Simulation summary

## zinc-blende GaAs (F-43m), Be on Ga's site next to Ga on As's site, charge -1, atom: As with 1 Be at 2.21 Å and 3 Ga at 2.46 to 2.47 Å, 2.2 Å from the defect
PBEsol ΔSCF on r2SCAN geometries results
remark: such values missed their lab check; one k-point can split like atoms by about 0.3 eV
As 3d core-level shift relative to the perfect crystal: -0.28 eV